DFT results

PBE gives Ti2MnIr in P4/mmm (remark: without LO-TO splitting) a highest Γ-point phonon frequency of 380 1/cm.